| Formula | System | Method | Remark | Result |
|---|---|---|---|---|
| dipolar dissociation (DD) channel e⁻ + AsO2 → O⁻ + [AsO]⁺ + e⁻ (gas phase) | - | B2GP-PLYP-D3(BJ)//ωB97X-D3(BJ) | not checked against measurements | thermochemical threshold energy at 0 K 10.46 eV |
| polar orthorhombic (Pca21) Hf0.5Zr0.5O2 with B on 6.25% of the cation sites and compensating vacancies on 1.56% of the O sites | stress-free, one quasi-random Hf15Zr15B2O63 cell, uniform polarization reversal through the tetragonal structure | DFT (r2SCAN) | the same calculation in r2SCAN+rVV10 missed its lab check; the tetragonal structure is distorted; real films switch at far lower fields | intrinsic coercive field from the path's steepest slope (forward) 54.6 MV/cm; intrinsic coercive field from the path's steepest slope (backward) 25.5 MV/cm |
| H2S adsorbed on Si(100)-(2×1), with one Cl on each dimer atom | coverage 0.85 per nm², intact | ωB97M-V//r2SCAN+rVV10 | not checked against measurements | adsorption energy (negative if bound) -0.17 eV |
| O-vacancy defect in a-InGaZnO4 cooled at 3 K ps⁻¹ | 168-atom model no. 3 | HSE06 (relaxed in HSE06) | a learned potential made the glass; not checked against measurements; the RPA puts such levels lower in energy | transition level below conduction band (+2/0, between each charge's most stable site) -0.10 eV |
| Cl-for-O substitution in amorphous In-Zn oxide with 5 In to every 1 Zn | where the host O had bonds of 1.93 Å to Zn and 2.10 and 2.14 Å to In, Fermi level at the bottom of the conduction band, with respect to 1/2 Cl2 and 1/2 O2 | HISS | a learned potential made the glass; not checked against measurements; one site in one model; includes a lasting rearrangement of the glass | formation energy (charge -1) 3.08 eV |
| bare Si0.5Ge0.5(100), with buckled dimers (p(2×2)) versus amorphous SiO2 with 4.1 OH per nm² | initial uptake of GeH4 with no inhibitor, precursor partial pressure 10 Pa | transition-state theory on HSE06-D3(BJ)//r2SCAN+rVV10 (no better than guessing on published processes) | r2SCAN+rVV10 missed its lab check on sticking probabilities; first steps on ideal surfaces, not a film's selectivity; one patch of a glass that a learned potential made; the reference surface relaxed to a lower form; the slab has a lower form; this approach missed its lab check on selectivity; uptake on bare SiGe may be too low | log10 of the uptake rate on bare SiGe over that on SiO2 (400 °C) 11.5 |
| amorphous HfO2 film surface with an areal OH density of 6.7/nm² | reaction HfCl4 → HfCl3* + Cl*, 1.19 nm² supercell | HSE06-D3(BJ)//r2SCAN+rVV10 | not checked against measurements; one patch of a glass that a learned potential made | reaction energy (from the separated reactants to the adsorbed products) -2.81 eV |
| CBr2I⁺ + I + 2e⁻ channel in electron ionization of gaseous CBr2I2 | - | B2GP-PLYP-D3(BJ)//ωB97X-D3(BJ) | this method's mean absolute error is over its lab check's limit | thermochemical threshold energy at 0 K 9.27 eV |